DFT results

compound & space group & method & result & measured \\
\hline
AlLiF$_4$ & C2/c & DFT (r2SCAN) & energy of formation -3.57 eV per atom & - \\
GaAuPo$_2$ & I$\bar{4}$2d & r2SCAN+rVV10 & energy of formation -0.03 eV per atom & - \\
Cu2HgSiS4 & I-4 & DFT (r2SCAN) & density 5.21 g/cm³; cohesive energy 3.55 eV/atom & Cu2HgSiS4 (orthorhombic, Pmn21): density 5.2271 g/cm³ (X-ray density) \\
WNb$_5$ & P4/mmm & linear response in PBEsol & electron-phonon coupling λ 0.92 & - \\